Simulation summary

m-zirconium(IV) oxide, Sr–C defect pair (Sr_Zr–C_O), q = +1, S = 1/2, 3-fold coordinated O site with a mean Zr–O distance of 2.09 Å, approximate C1 symmetry
functional: PBEsol on HSE06 geometries
remark: this charge is never the stable one
net spin on all the C atoms: 0.49 electrons
net spin on all the O atoms: 0.32 electrons
net spin on all the Sr atoms: 0.01 electrons
net spin on all the Zr atoms: 0.18 electrons

diffusion of the interstitial C along the coincidence interface of Si-terminated NiSi2(111) with Ta-terminated WC-type TaN(0001), matched at 7:12 surface cells, rotated by 10.9°, TaN strained by -1% and -1%
functional: PBEsol
remark: the same calculation in r2SCAN missed its lab check; an idealized interface
migration barrier (along [-101]): 1.21 eV
migration barrier (along [1-21]): 1.21 eV
migration barrier in the easiest direction minus the bulk's: 0.71 eV
migration barrier in the easiest direction minus the bulk's, plus the segregation energy: -1.92 eV

gallium zinc oxide (amorphous, 1 Ga per 5 Zn), Ga atom (neighbours O at 1.76, 1.78 and 1.80 Å; nearest metal Zn at 3.00 Å; 2.09 Å from the defect) at an O vacancy (charge +2; the missing O was bonded to 2 Ga and 1 Zn; nearest metals Ga at 2.1 Å, Zn at 2.6 Å, Zn at 3.0 Å, Ga at 3.3 Å and Zn at 3.4 Å)
functional: HSE06 on r2SCAN geometries
remark: such values missed their lab check; a learned potential made the glass
quadrupole coupling C_Q of ⁷¹Ga: 67.5 MHz
field-gradient asymmetry η: 0.28

amorphous In-Ga-Zn oxide (In:Ga:Zn = 5:1:3), In atom (bonded to 5 O at 2.09 to 2.18 Å), defect-free, quenched sample 5
functional: r2SCAN
remark: such values missed their lab check, which had only other elements; a learned potential made the glass
quadrupole coupling C_Q of ¹¹⁵In: 242 MHz
field-gradient asymmetry η: 0.58